DFT results

When Y2PtGeSi in C2/m is calculated with r²SCAN, the elastic constant (C46) is 10.0 GPa. When C11H14N2OS in P-1 is calculated with r2SCAN+rVV10, the elastic constant (C11) is 17.9 GPa, the elastic constant (C12) is 6.0 GPa, the elastic constant (C13) is 8.8 GPa, the elastic constant (C22) is 24.2 GPa, the elastic constant (C23) is 9.3 GPa and the elastic constant (C33) is 19.5 GPa. We ran r2SCAN+U on Ba2CaCuCr2F14 in #15 and found that its elastic constant (C44) is 30.2 GPa, its elastic constant (C55) is 24.9 GPa, its elastic constant (C66) is 31.9 GPa, its elastic constant (C15) is -3.8 GPa, its elastic constant (C25) is -3.9 GPa and its elastic constant (C35) is 0.5 GPa. We ran r²SCAN on Ca5NbN4F2 in #38 and found that its elastic constant (C11) is 128 GPa, its elastic constant (C12) is 49.9 GPa, its elastic constant (C13) is 23.1 GPa, its elastic constant (C22) is 118 GPa, its elastic constant (C23) is 41.3 GPa and its elastic constant (C33) is 167 GPa. We ran r2SCAN+rVV10 on SnSe3 in #11 and found that its elastic constant (C46) is 4.3 GPa. We ran r2SCAN+U on CrAsO4 in #65 and found that its elastic constant (C11) is 593 GPa, its elastic constant (C12) is 18.4 GPa, its elastic constant (C13) is 217 GPa, its elastic constant (C22) is 455 GPa, its elastic constant (C23) is 100 GPa and its elastic constant (C33) is 491 GPa. We ran r²SCAN on Ga2Sn3 in I4/mmm (remark: elastically unstable) and found that its elastic constant (C11) is 48.4 GPa, its elastic constant (C12) is 56.2 GPa, its elastic constant (C13) is 46.6 GPa, its elastic constant (C33) is 59.1 GPa, its elastic constant (C44) is 5.7 GPa and its elastic constant (C66) is 19.9 GPa. When Tl2HgGeTe4 in #121 is calculated with r2SCAN+rVV10, the elastic constant (C11) is 38.4 GPa, the elastic constant (C12) is 21.6 GPa, the elastic constant (C13) is 18.0 GPa, the elastic constant (C33) is 58.6 GPa, the elastic constant (C44) is 13.3 GPa and the elastic constant (C66) is 14.0 GPa. We ran r²SCAN on SrIrPdAl5 in Imm2 and found that its elastic constant (C11) is 127 GPa, its elastic constant (C12) is 54.0 GPa, its elastic constant (C13) is 44.5 GPa, its elastic constant (C22) is 163 GPa, its elastic constant (C23) is 59.5 GPa and its elastic constant (C33) is 122 GPa. We ran r²SCAN on Ti2TaAl3 in #65 and found that its elastic constant (C11) is 193 GPa, its elastic constant (C12) is 123 GPa, its elastic constant (C13) is 94.8 GPa, its elastic constant (C22) is 194 GPa, its elastic constant (C23) is 96.2 GPa and its elastic constant (C33) is 208 GPa. When FeNiGa2 in #123 is calculated with r²SCAN, the elastic constant (C11) is 261 GPa, the elastic constant (C12) is 64.8 GPa, the elastic constant (C13) is 126 GPa, the elastic constant (C33) is 197 GPa, the elastic constant (C44) is 98.7 GPa and the elastic constant (C66) is 40.2 GPa. We ran r2SCAN+rVV10 on C16H17NO2S in #4 and found that its elastic constant (C46) is 0.8 GPa. We ran r²SCAN on Sr4InGe3 in Pmm2 and found that its elastic constant (C11) is 79.2 GPa, its elastic constant (C12) is 23.5 GPa, its elastic constant (C13) is 17.7 GPa, its elastic constant (C22) is 77.8 GPa, its elastic constant (C23) is 19.0 GPa and its elastic constant (C33) is 73.9 GPa. We ran r²SCAN on MgTi2O2(PO4)2 in #14 and found that its elastic constant (C11) is 250 GPa, its elastic constant (C12) is 83.6 GPa, its elastic constant (C13) is 88.5 GPa, its elastic constant (C22) is 161 GPa, its elastic constant (C23) is 73.9 GPa and its elastic constant (C33) is 170 GPa. We ran r²SCAN on Mg5In5Sn2 in C2/m and found that its elastic constant (C44) is 15.6 GPa, its elastic constant (C55) is 12.0 GPa, its elastic constant (C66) is 11.0 GPa, its elastic constant (C15) is -2.0 GPa, its elastic constant (C25) is 1.3 GPa and its elastic constant (C35) is 0.5 GPa. When La2PdCu2 in #12 is calculated with r²SCAN, the elastic constant (C46) is -0.2 GPa. When CsB9H14 in P-1 is calculated with r²SCAN, the elastic constant (C11) is 12.6 GPa, the elastic constant (C12) is 6.1 GPa, the elastic constant (C13) is 3.5 GPa, the elastic constant (C22) is 16.5 GPa, the elastic constant (C23) is 10.1 GPa and the elastic constant (C33) is 16.9 GPa. When La2Pd4GaP3 in P-4m2 is calculated with r²SCAN, the elastic constant (C11) is 183 GPa, the elastic constant (C12) is 80.6 GPa, the elastic constant (C13) is 109 GPa, the elastic constant (C33) is 170 GPa, the elastic constant (C44) is 55.2 GPa and the elastic constant (C66) is 39.9 GPa. When Nb4CS5 in #12 is calculated with r²SCAN, the elastic constant (C11) is 176 GPa, the elastic constant (C12) is 28.1 GPa, the elastic constant (C13) is 26.7 GPa, the elastic constant (C22) is 231 GPa, the elastic constant (C23) is 64.8 GPa and the elastic constant (C33) is 177 GPa. We ran r2SCAN+rVV10 on ZrGe2F8 in #12 (remark: elastically unstable) and found that its elastic constant (C46) is 6.7 GPa. We ran r2SCAN+rVV10 on C22H24Cd2N10O12S2 in #2 and found that its elastic constant (C24) is -2.7 GPa, its elastic constant (C25) is 0.3 GPa, its elastic constant (C26) is -1.6 GPa, its elastic constant (C34) is -3.7 GPa, its elastic constant (C35) is -3.1 GPa and its elastic constant (C36) is 2.2 GPa. We ran r²SCAN on SrBi2Al2O7 in R32 and found that its elastic constant (C11) is 113 GPa, its elastic constant (C12) is 66.6 GPa, its elastic constant (C13) is 25.8 GPa, its elastic constant (C33) is 98.4 GPa, its elastic constant (C44) is 18.6 GPa and its elastic constant (C14) is 3.1 GPa. When YRu2CP in #63 is calculated with r²SCAN, the elastic constant (C44) is 66.1 GPa, the elastic constant (C55) is 100 GPa and the elastic constant (C66) is 80.6 GPa. When KBaTaS4 in #11 is calculated with r2SCAN+rVV10, the elastic constant (C46) is -1.6 GPa. When Y4IrSe3 in #65 is calculated with r²SCAN, the elastic constant (C44) is 32.3 GPa, the elastic constant (C55) is 61.9 GPa and the elastic constant (C66) is 37.0 GPa. When Mn3Fe2Ti(PO4)6 in #1 is calculated with r2SCAN+U, the elastic constant (C24) is -1.6 GPa, the elastic constant (C25) is -13.6 GPa, the elastic constant (C26) is 0.6 GPa, the elastic constant (C34) is -1.5 GPa, the elastic constant (C35) is -14.5 GPa and the elastic constant (C36) is 0.4 GPa. We ran r2SCAN+rVV10 on Tl2HfSe3 in P21/m and found that its elastic constant (C44) is 22.9 GPa, its elastic constant (C55) is 25.5 GPa, its elastic constant (C66) is 15.7 GPa, its elastic constant (C15) is 7.2 GPa, its elastic constant (C25) is -11.2 GPa and its elastic constant (C35) is 3.6 GPa. When PtTeBr2 in #2 is calculated with r2SCAN+rVV10, the elastic constant (C44) is 15.1 GPa, the elastic constant (C55) is 16.8 GPa, the elastic constant (C66) is 16.9 GPa, the elastic constant (C14) is -5.3 GPa, the elastic constant (C15) is -2.0 GPa and the elastic constant (C16) is -12.2 GPa. When Ba2NiIrIn4 in #38 is calculated with r²SCAN, the elastic constant (C11) is 92.7 GPa, the elastic constant (C12) is 55.4 GPa, the elastic constant (C13) is 30.1 GPa, the elastic constant (C22) is 99.9 GPa, the elastic constant (C23) is 33.6 GPa and the elastic constant (C33) is 49.1 GPa. When YBiSiO5 in #61 is calculated with r²SCAN, the elastic constant (C11) is 198 GPa, the elastic constant (C12) is 75.5 GPa, the elastic constant (C13) is 79.4 GPa, the elastic constant (C22) is 187 GPa, the elastic constant (C23) is 96.6 GPa and the elastic constant (C33) is 181 GPa. When LaO in #70 is calculated with r2SCAN+rVV10, the elastic constant (C11) is 131 GPa, the elastic constant (C12) is 44.2 GPa, the elastic constant (C13) is 72.1 GPa, the elastic constant (C22) is 64.9 GPa, the elastic constant (C23) is 28.5 GPa and the elastic constant (C33) is 104 GPa. When Mg2PtAu4 in #139 is calculated with r²SCAN, the elastic constant (C11) is 190 GPa, the elastic constant (C12) is 97.3 GPa, the elastic constant (C13) is 103 GPa, the elastic constant (C33) is 149 GPa, the elastic constant (C44) is 65.9 GPa and the elastic constant (C66) is 34.2 GPa.